[r2SCAN+U] MoTeO₆ (P2₁): rigidity modulus = 87 GPa, Young's modulus = 191 GPa
[r2SCAN+rVV10] selenium trioxide (R3̄c): rigidity modulus = 150 GPa, Young's modulus = 337 GPa
[DFT-r2SCAN] Ba6Zn2Ta3WO18 (I4/mmm): rigidity modulus = 78 GPa, Young's modulus = 199 GPa
[DFT-r2SCAN] antifluorite Be₂Si: rigidity modulus = 58 GPa, Young's modulus = 147 GPa
[DFT-r2SCAN] WRu₂Ir (Pmm2): rigidity modulus = 200 GPa, Young's modulus = 504 GPa
[r2SCAN+rVV10] Mg₉Sb₂Te₆ (P3̄m1): rigidity modulus = 22 GPa, Young's modulus = 58 GPa
[DFT-r2SCAN] Hf₅ZrS₈ (Cm): rigidity modulus = 55 GPa, Young's modulus = 140 GPa
[DFT-r2SCAN] Y₆Hf₁₂Ga₄N₉ (C2/m): rigidity modulus = 105 GPa, Young's modulus = 257 GPa
[r2SCAN+rVV10] KGaGeSe₄ (I4̄): rigidity modulus = 10 GPa, Young's modulus = 26 GPa
[DFT-r2SCAN] BiRh₂Te₃ (P2₁/m): rigidity modulus = 33 GPa, Young's modulus = 86 GPa
[DFT-r2SCAN] TiMnCo (Imma): rigidity modulus = 90 GPa, Young's modulus = 219 GPa
[r2SCAN+rVV10] Li₂SrS₂ (P3̄m1): rigidity modulus = 34 GPa, Young's modulus = 83 GPa